formula & space group & case & theory & remark & result & expt. \\
\hline
GeK2Se4Zn & P4/nbm & - & hybrid DFT (HSE06) & - & formation energy -0.92 eV/atom & - \\
Pt$_{3}$PdSi$_{4}$ & P-1 & - & PET-OMat-S (machine-learned potential) & - & shear modulus (Hill average) 63.62 GPa; Young's modulus (Hill average) 169.4 GPa; highest zone-centre vibration of the computed cell 401.1 cm⁻¹; energy relative to the Pm order -1.178 meV/atom; Poisson's ratio (Hill average) 0.332; longitudinal speed of sound in a polycrystal 4.804 km/s & - \\
V$_{4}$Ti & Fmmm & - & DFT (PBEsol) & - & volume 13.6 Å³/atom & - \\
Ca2CoNi3 & C2/m & +1.2% uniaxial strain along [010] & SevenNet-0 (machine-learned potential) & - & volume 15.5 Å³/atom & - \\
Cs2CuNiCl6 & P-3m1 & - & PET-OMat-S (machine-learned potential) & without LO-TO splitting & highest zone-center phonon frequency 245 cm-1 & - \\
PtTlSbO$_{6}$ & P312 & - & MACE-MPA-0 (machine-learned potential) & - & shear modulus (Hill average) 44.29 GPa; Young's modulus (Hill average) 114.5 GPa; elastic constant C11 208.1 GPa; elastic constant C12 90.07 GPa; elastic constant C13 51.48 GPa; elastic constant C33 99.99 GPa & - \\
PtErSb & P4$_{2}$/mmc & - & DFT (PBEsol) & - & density 11.22 g/cm³; mean distance to the nearest neighbour 2.861 Å & - \\
Ti2RuSi2 & P4/mbm & - & DFT (r2SCAN) & - & formation energy -0.83 eV/atom & - \\
CuAg & P4/mmm & - & DFT (r2SCAN) & - & density of states within about 0.2 eV of the Fermi level 0.280 states/eV per atom; mean Fermi velocity 10.41 10⁵ m/s; shear modulus (Hill average) 38.21 GPa; Young's modulus (Hill average) 104.1 GPa; elastic constant C11 192.1 GPa; elastic constant C12 80.10 GPa & - \\
ZnCu$_{2}$CrN & P4/mmm & -4.5% biaxial strain in the (001) plane, other dimensions held & hybrid DFT (HSE06) & - & density of states within about 0.2 eV of the Fermi level 0.174 states/eV per atom; spin polarisation near the Fermi level -20.25 %; largest spin moment on one atom 2.696 μB & - \\
W2CoIrSi2 & R-3m & - & hybrid DFT (HSE06) & - & density of states within about 0.2 eV of the Fermi level 0.460 states/eV per atom & - \\
AuNCO & Cmcm & at 8 GPa & rev-vdW-DF2 & doubtful & hole mass (harmonic mean over directions) 0.167 m_e & - \\
PdZr$_{6}$Se$_{2}$ & P-62m & - & DFT (r2SCAN) & - & density of states within about 0.2 eV of the Fermi level 0.516 states/eV per atom; shear modulus (Hill average) 60.88 GPa; Young's modulus (Hill average) 157.4 GPa; elastic constant C11 205.5 GPa; elastic constant C12 85.36 GPa; elastic constant C13 91.30 GPa & - \\
Rb2SrCaAsP & Pm & +1.5% uniaxial strain along [100] & hybrid DFT (HSE06) & - & theoretical band gap 1.83 eV & - \\
Fe$_{6}$TiGe$_{4}$Si$_{2}$ & P6/mmm & - & PBEsol+DMFT & - & largest lasting moment of a d shell in the paramagnet 0.867 μB; largest instantaneous moment of a d shell 1.862 μB; mass enhancement of the quasiparticles 2.140 & - \\
Fe$_{13}$Ba$_{2}$O$_{22}$ & Cmce & - & DFT (r2SCAN) & - & net magnetic moment 1.68 μB/atom & - \\
hafnium(IV) sulfide & Fd-3m & - & rev-vdW-DF2 & - & formation energy -1.72 eV/atom & - \\
SnPtHf$_{6}$ & P-3 & - & DFT (PBEsol) & - & density of states within about 0.4 eV of the Fermi level 0.831 states/eV per atom & - \\
Pd$_{3}$CoHf$_{2}$Ge$_{3}$ & Amm2 & - & DFT (PBEsol) & - & volume 15.6 Å³/atom & - \\
YCa$_{3}$NP$_{2}$ & Immm & -1.5% uniaxial strain along [001] & hybrid DFT (HSE06) & - & theoretical smallest direct gap 1.691 eV & - \\
C$_{2}$H$_{6}$N$_{10}$S$_{2}$ & P-1 & - & HSE06+D3(BJ) & - & formation energy 0.16 eV/atom & - \\
Ni$_{3}$Pt$_{2}$Co & Pmmm & at 4 GPa & TM & - & net magnetic moment 0.78 μB/atom & - \\
Fe$_{2}$Y$_{4}$In$_{3}$ & P2/m & - & DFT (PBEsol) & - & volume 22.5 Å³/atom & - \\
Na$_{2}$CaI$_{4}$ & C2/m & - & HSEsol & - & theoretical smallest direct gap 4.368 eV & - \\
Pb2Se3 & C2/c & on the lattice of Pb2Te3 & DFT (PBEsol) & - & mean electron effective mass 0.19 m_e & - \\
cadmium silicon diphosphide chalcopyrite & - & - & HSE12s & - & theoretical smallest direct gap 1.973 eV & smallest direct gap 2.71 eV (chalcopyrite, 90 K, thermoreflectance) \\
Co4Pd3Ni3 & P3m1 & - & BEEF-vdW & doubtful: it includes the strain energy of another functional's geometry & formation energy 0.11 eV/atom & - \\
Ni$_{3}$W & Pm-3n & - & DFT (PBEsol) & - & bulk modulus 270 GPa & - \\
Hf3NbCN2 & Imm2 & -1% uniaxial strain along [001] & SOGGA11 & - & volume 13.2 Å³/atom & - \\
Sb$_{2}$AsTe & C2/m & +4.5% shear strain between [010] and [100] & r²SCAN-L & - & density of states within about 0.4 eV of the Fermi level 0.568 states/eV per atom & - \\
keatite (SiO2) & P43212 & +0.75% uniaxial strain along [001] & hybrid DFT (HSE06) & - & theoretical band gap 7.49 eV & unstrained SiO2 (phase not stated): band gap 9.0 eV (300 K) \\
Ge2ZnO2Cl2 & C2/m & - & DFT (LDA) & - & theoretical band gap 2.26 eV & - \\